DFT results

Calculations on the gallium aluminum antimonide GaAl2Sb3 (I-4m2, tetragonal) (at 1 GPa) with r²SCAN yield a dilatation ΔV/V of -1.729 %.
Calculations on OsGa3 (P42/mnm) (at 9 GPa) with r²SCAN yield a dilatation ΔV/V of -5.680 %.
With HSE, we obtain for the mercury lead sulfide HgPbS2 (P-4m2, tetragonal) (at 2 GPa) a dilatation ΔV/V of -3.877 %.
With r²SCAN, we obtain for GaAl2BN4 (I-42m) (at 3 GPa) a dilatation ΔV/V of -1.208 %.
With r²SCAN, we obtain for the rubidium palladium fluoride Rb2PdF5 (P4/mmm, tetragonal) (at 7.5 GPa) a dilatation ΔV/V of -18.55 %.
Calculations on BeTe (P42/mnm) (at 2 GPa) with r²SCAN yield a dilatation ΔV/V of -3.389 %.
Calculations on In2Ga2N3Sb (R3m, rhombohedral) (at 4 GPa) with r²SCAN yield a dilatation ΔV/V of -2.686 %.
Calculations on Ta5W intermetallic (P-3m1, trigonal) (at 4 GPa) with r²SCAN yield a dilatation ΔV/V of -1.757 %.
Calculations on Ge2SiC (P-4m2, tetragonal) (at 12 GPa) with r²SCAN yield a dilatation ΔV/V of -8.338 %.
Calculations on the magnesium mercury telluride MgHgTe2 (I-42d, tetragonal) (at 1 GPa) with r²SCAN yield a dilatation ΔV/V of -2.418 %.
Calculations on ZrOHI (R-3m, rhombohedral) (at 2 GPa) with r2SCAN+D3(BJ) yield a dilatation ΔV/V of -3.688 %.
With r²SCAN, we obtain for the zirconium arsenide Zr2As (I4/mmm, tetragonal) (at 16 GPa) a dilatation ΔV/V of -9.591 %.
Calculations on In2Ga2PAs3 (P3m1, trigonal) (at 6 GPa) with HSE yield a dilatation ΔV/V of -7.438 %.
With r²SCAN, we obtain for TaPO5 (P4/nmm) (at 5 GPa) a dilatation ΔV/V of -3.048 %.
With r²SCAN, we obtain for SrMg2TeO6 (R-3, rhombohedral) (at 2.5 GPa) a dilatation ΔV/V of -1.796 %.
Calculations on the magnesium arsenide MgAs2 (I4122, tetragonal) (at 4 GPa) with r²SCAN yield a dilatation ΔV/V of -7.635 %.
With GGA-PBEsol, we obtain for KSmSe2 (R-3m) (at 1.5 GPa) a dilatation ΔV/V of -3.999 %.
Calculations on Mo2Ag2Cu intermetallic (I4mm, tetragonal) (at 4 GPa) with r²SCAN yield a dilatation ΔV/V of -2.112 %.
Calculations on In2AlAs2Sb (I-4m2, tetragonal) (at 1.5 GPa) with r²SCAN yield a dilatation ΔV/V of -2.480 %.
With r²SCAN, we obtain for MgB2GeN4 (I-42m, tetragonal) (at 16 GPa) a dilatation ΔV/V of -5.565 %.
Calculations on wurtzite ZnS (P63mc) (at 2 GPa) with r²SCAN yield a dilatation ΔV/V of -2.339 %.
Calculations on magnesium metasilicate (MgSiO3) (R32, rhombohedral) (at 2 GPa) with r²SCAN yield a dilatation ΔV/V of -0.856 %.
Calculations on LaAuGa6 intermetallic (P4/mmm, tetragonal) (at 10 GPa) with r²SCAN yield a dilatation ΔV/V of -9.094 %.
Calculations on SrNiF6 (R-3m) (at 12 GPa) with HSE yield a dilatation ΔV/V of -12.99 %.